formula & symmetry & system & functional & result \\
\hline
TiPt2S3Se3 & Cm & - & r²SCAN+D3(BJ) & unit-cell parameter a 13.21 Å; length of lattice vector b 3.568 Å; cell length c 8.101 Å \\
RbMnI3 & P-1 & Br_I center (4-fold site), 1-in-18 replacement & r2SCAN meta-GGA & unit-cell parameter a 7.541 Å; length of lattice vector b 7.833 Å; cell length c 8.717 Å; mean separation between the doped site and its nearest neighbour (NN) 2.475 Å; ΔV_atom/V_atom -0.853 % \\
Sc2IrNi3 & R-3m & - & r2SCAN meta-GGA & unit-cell parameter a 4.835 Å; cell length c 12.59 Å; D_calc 8.952 g/cm³; average nearest-neighbor distance ⟨d_NN⟩ 2.578 Å; mean nearest-neighbour (NN) distance of nickel for a coordination number of 6 2.452 Å \\
wadsleyite (Mg2SiO4) & Imma & Ge substituting for Si, 1 in 4 & HSE06 hybrid DFT & unit-cell parameter a 5.728 Å; length of lattice vector b 11.52 Å; cell length c 8.293 Å; mean dopant-site bond length (CN = 4) 1.763 Å; ΔV_atom/V_atom 1.688 % \\
BaSi2 & P4332 & Al substituting for Si, 1 in 32 & r2SCAN meta-GGA & unit-cell parameter a 6.750 Å; mean dopant-site bond length (CN = 3) 2.512 Å; ΔV_atom/V_atom 0.561 % \\
VTa2NbC4 & R-3m & - & r2SCAN meta-GGA & unit-cell parameter a 3.118 Å; cell length c 30.33 Å; D_calc 10.80 g/cm³; average nearest-neighbor distance ⟨d_NN⟩ 2.188 Å; smallest interatomic separation 2.147 Å \\
TaVRuAl & F-43m & - & r2SCAN meta-GGA & unit-cell parameter a 6.221 Å; D_calc 9.930 g/cm³; average nearest-neighbor distance ⟨d_NN⟩ 2.694 Å; smallest interatomic separation 2.694 Å \\
NiAs-type AlP & P63/mmc & Sn substituting for P, 1 in 18 & r2SCAN meta-GGA & unit-cell parameter a 3.610 Å; cell length c 5.798 Å; mean dopant-site bond length (CN = 6) 2.756 Å; ΔV_atom/V_atom 2.673 % \\
Sc6InN7 & I4/mmm & C substituting for N (site 3 of 4), 14.3% C & r2SCAN meta-GGA & unit-cell parameter a 3.217 Å; cell length c 31.84 Å; mean dopant-site bond length (CN = 6) 2.286 Å; ΔV_atom/V_atom 1.690 % \\
In2Al & Fddd & - & r2SCAN meta-GGA & unit-cell parameter a 5.692 Å; length of lattice vector b 9.461 Å; cell length c 20.82 Å \\
BaMo6Te6 & P-6 & In_Mo center (site 1 of 2), 1-in-12 replacement & r2SCAN meta-GGA & unit-cell parameter a 9.621 Å; cell length c 4.650 Å; mean dopant-site bond length (CN = 10) 2.915 Å; ΔV_atom/V_atom 1.651 % \\
orthorhombic perovskite YInO3 & - & Hg_In center, 1-in-8 replacement & HSE06 hybrid DFT & unit-cell parameter a 5.763 Å; length of lattice vector b 8.299 Å; cell length c 5.460 Å; mean dopant-site bond length (CN = 6) 2.255 Å; ΔV_atom/V_atom 1.353 % \\